Computed values

At the PBEsol level, Cs₆OS₂ in P3̄m1 shows an electron band mass of 0.34 m₀.
According to HLE17, MgCd₂HgS₄ in I4̄2m has an electron band mass of 0.25 m₀.
At the TASK level, KNa2P in Fm-3m shows an electron band mass of 0.26 m₀.
At the r2SCAN level, Li2CdPbO4 in I-42m (remark: doubtful: it relaxed to a cell whose proportions differ from the given one's by over 8%) shows an electron band mass of 0.24 m₀.
At the PBEsol level, SnSi6C7 in R3m shows an electron band mass of 0.42 m₀.
At the PBEsol level, ScGaSe₂O₆F₂ in Pm shows an electron band mass of 0.75 m₀.
According to r2SCAN, CuAuAl₂S₄ in I4̄ has an electron band mass of 0.22 m₀.
At the PBEsol level, LaInCu₂O₄ in P3̄m1 shows an electron band mass of 0.42 m₀.
According to WC, MgHfIrIn in F4̄3m has an electron band mass of 1.04 m₀.
According to r2SCAN+D3(BJ), Al₂Ga₃N₃O₃ in Pmm2 has an electron band mass of 0.29 m₀.
According to TASK, SnBi₄Se₇ in P3̄m1 has an electron band mass of 0.22 m₀.
According to GFN1-xTB (tight binding), ZrSi₄C₅ in P3m1 has an electron band mass of 5.02 m₀.